{"compound": "Ta2MoFe", "space_group": "P4/mmm", "method": "DFT-LDA", "formation energy [eV/atom]": -0.18}
{"compound": "Ru3P2", "space_group": "P-3m1", "method": "RPA@r²SCAN", "formation energy [eV/atom]": -0.44}